With PET-OMat-S (machine-learned potential), we obtain for Co3 Fe2 Ni2 (I4mm, #107) (+3.6% uniaxial deformation along [110]) a V/N of 11.1 Å³/atom.